First-principles data

compound & space group & case & functional & result \\
\hline
SrSi6N8 & Imm2 & neutral N vacancy, site 4c at 0.21 0 0.56, N-rich & r²SCAN & E_f 4.58 eV \\
ZrGeSb & P4/nmm & (101) facet, Sb-terminated, with Ge beneath & r²SCAN & E_vac − E_F 4.62 eV \\